First-principles data

Compound & Symmetry & System & Method & Longitudinal elastic stiffness along the plane's normal [GPa] \\
\hline
tungsten sulfide WS2 & P63/mmc & decohesion between adjacent (0001) planes, 2H phase, cleaved between atomic planes 3.12 Å apart, both surfaces S-terminated & r2SCAN+rVV10 & 50 \\